| crystal | theory | remark | thermodynamic threshold (T = 0 K) [eV] |
|---|---|---|---|
| gas-phase dissociative ionization e⁻ + Rh(allyl)(CO) → Rh(allyl)⁺ + CO + 2 e⁻ | ωB97M-V//ωB97X-D3(BJ) | not checked against measurements | 8.64 |